Within MS2, Mg<sub>2</sub>Ge<sub>2</sub>PBiAs<sub>2</sub> [No. 5] (remark: doubtful: it includes the strain energy of another functional's geometry) is found to have a mixing enthalpy with respect to C2 Mg<sub>2</sub>Ge<sub>2</sub>PAs<sub>3</sub> and C2 Mg<sub>2</sub>Ge<sub>2</sub>PBi<sub>3</sub> of 14.45 meV atom⁻¹.